r²SCAN+rVV10 gives the reaction O-SiH2I* + H2O + H2O → O-SiH2(OH)* + HI + H2O (co-reactant's ligand exchange; following O-H* + SiH2I2 → O-SiH2I* + HI; the grafted Si is bonded to one O of the surface) on α-cristobalite SiO2(101) with 4.9 single silanols per nm² (1.63 nm² cell) (remark: not checked against measurements) a co-adsorption energy of both molecules before reaction (negative if bound) of -1.32 eV, a reaction energy (from the separated reactants to the separated products) of -0.05 eV, a reaction energy (from the separated reactants to the separated products, at the best site found) of -0.46 eV, a reaction energy (from the separated reactants to the adsorbed products, before desorption) of -1.14 eV and a desorption energy of both gaseous products of 1.09 eV.